DFT results

We ran PBEsol + Boltzmann transport with a constant mean free path on intermetallic Hf5Ir3 (P63/mcm) (at the r2SCAN equilibrium geometry) (remark: the same calculation in r2SCAN missed its lab check; so anisotropic that a polycrystal's value can lie far from the mean) and found that its apparent carrier density from the size of the mean Hall coefficient at 295 K is 2.60 ×10²² cm⁻³ and its Hall mobility at 295 K per nm of mean free path is 1.26 cm²/(V s).